Simulation summary

Compound	Symmetry	System	Theory	Result	experimental value
Y₄ZrN₅	I4/mmm, #139	-	r²SCAN	superconducting gap variation across the Fermi surface (r2SCAN, SOC-corrected where applicable) 484 %; intrinsic London penetration depth from r²SCAN, with any correction for spin-orbit coupling 58 nm; ξ_clean (r²SCAN, incl. spin-orbit coupling correction, if any) 1284 nm; λ⟨ω²⟩ (r2SCAN, with any SOC correction) 634 meV²; logarithmic average phonon frequency ω_log in r2SCAN, including any spin-orbit correction 32.4 meV	-
(101̄)-oriented RbCuHfTe₃ surface	P2₁/m, #11	-	r²SCAN	specific surface energy 0.2 J/m2	-
Fe₅Co₄Ge	R3̄m, #166	double counting: fixed, bands: r2scan, kelvin: 600	r2SCAN+DMFT at 600 K with a fixed double counting, paramagnetic, with an assumed rate for phonons	dc resistivity ρ at T = 600 K (DMFT) 126.3 μΩ·cm; DMFT thermopower in the paramagnetic state at 600 K -13 μV/K	-
Cd₂AsI	Pna2₁, #33	-	HSE06	calculated band gap 1.6 eV	-
Na3Bi2(BO3)3	P21/c	-	r2SCANh	volume per atom 13 Å3/atom	-
Ba₂SbBr	R3̄m, #166	-	strained cells' stresses (r2SCAN+rVV10)	longitudinal elastic constant supplied to AMSET 43 GPa	-
Sr₂SnO₄ (distrontium stannate)	Pbam, #55	temperature: 300	r²SCAN	c-axis κ_lat at room temperature from first-principles Boltzmann transport (r²SCAN) 11.93 W/m-K	-
TiVN₂	R3̄m, #166	-	PBEsol	elastic shear modulus 198 GPa; E 493 GPa	-
Cs2Mg5Ga3	I4/mmm	-	r2SCAN, with independent particles	imaginary part of the film's refractive index at 365 nm 3.20; n (film, λ = 365 nm) 1.38	-
Sc₄PtAl	F4̄3m, #216	-	r²SCAN	volumetric mass density 5.22 g cm⁻³; E_compound − E_competing phases 10 meV per atom; energy of cohesion 4.93 eV per atom; density of states at the Fermi level 0.79 per eV per atom	-
Zn₂Si₂AsP₃	C2, #5	-	HSEsol	volume per atom 19 Å3/atom	-
(100)-oriented La₃IrSn surface	Pnma, #62	-	r²SCAN	work function 2.4 eV	-
MnBr₄	C2/c, #15	-	r2SCAN+U+rVV10	bulk elastic modulus 17 GPa	-
HfTe4	P4/mcc	-	optB86b-vdW	volume per atom 31 Å3/atom	-
Ag2Ga2Se3S	C2	-	HSE06	calculated direct band gap 1.65 eV; calculated band gap with SOC 1.61 eV	-
Sc₄CdZn₃	P4/mmm, #123	-	r2SCAN, with independent particles	imaginary part of the film's refractive index at 193 nm 2.74; n (film, λ = 193 nm) 1.08	-
Cs4Pt3Hg10	I4/mmm	-	r²SCAN	formation energy -0.3 eV per atom	-
Sc₃SeS₂	P3̄m1, #164	-	r²SCAN	elastic shear modulus 55 GPa; E 139 GPa	-
tetragonal thallium indium telluride	-	-	r²SCAN	formation energy -0.5 eV per atom	-
Fe2TiAl	Fm-3m	-	r²SCAN	largest site-resolved magnetic moment 1.88 Bohr magnetons; net magnetization 0.27 T; absolute DOS spin polarization at E_F 67 %; energy of the lowest non-ferromagnetic order relative to the ferromagnetic state 64 meV per magnetic atom	Fe2TiAl (phase not stated): saturation moment per atom 0.0275 μB (4.2 K)
Sr₃NpO₆	R3̄, #148	temperature: 300	Boltzmann equation in r2SCAN	mean relative phonon linewidth at room temperature (BTE, r2SCAN) 2.10 %; fractional contribution of intermode tunnelling to κ_ph at room temperature from the phonon Boltzmann equation in r2SCAN 5.05 %	-
LaV3O9	P21/m	-	r²SCAN	κ_L along a at room temperature (BTE, r2SCAN) 1.69 W/m-K; b-axis lattice thermal conductivity at room temperature from the Boltzmann transport equation with r2SCAN 2.81 W/m-K; c-axis κ_lat at room temperature from first-principles Boltzmann transport (r²SCAN) 1.96 W/m-K; r2SCAN BTE mean free path Λ_50 at 50% thermal conductivity accumulation at room temperature 9.9 nm; average lattice thermal conductivity κ_L at room temperature without isotope scattering (Boltzmann transport equation, r2SCAN) 2.12 W/m-K; four-phonon (4ph) share of scattering among the phonons responsible for heat transport at room temperature from the Peierls–Boltzmann equation in r2SCAN 12.5 %	-
Y₂O₂Te (yttrium oxytelluride)	C2/c, #15	-	HSE06	formation energy -3.1 eV per atom	-
Zr4TcZn3	P4/mmm	-	r²SCAN	volumetric mass density 7.49 g cm⁻³; E_compound − E_competing phases 1 meV per atom; energy of cohesion 4.56 eV per atom; density of states at the Fermi level 0.45 per eV per atom	-
KNb₇O₉	P4/mmm, #123	-	r²SCAN	net magnetization 0.0 Bohr magnetons per atom	-
KHf₄S₈	R3̄m, #166	-	r²SCAN	elastic shear modulus 18 GPa; E 43 GPa	-
ThSbTe	P4/nmm, #129	-	r²SCAN	resistivity ρ at 300 K 29 μΩ·cm	-
(312̄)-oriented Fe₄AlGe surface	C2/m, #12	-	r²SCAN	specific surface energy 1.6 J/m2	-
Ca3Ag6Sn5	Immm	-	r2SCAN+rVV10	net magnetization 0.0 Bohr magnetons per atom	-
Th₅As₄Te	C2/m, #12	-	the Boltzmann equation for a metal (r2SCAN, scaled by Ziman's formula, with PBEsol's spin-orbit correction)	phonon-limited resistivity at 77 K from the Ziman formula (r2SCAN, including any spin-orbit correction) 6.80 μΩ·cm	-
CuBr₂ (copper dibromide)	C2/m, #12	-	r2SCAN+rVV10	net magnetization 0.0 Bohr magnetons per atom	-
NaZn2InTe4	I-42m	-	r²SCAN	bulk elastic modulus 36 GPa	-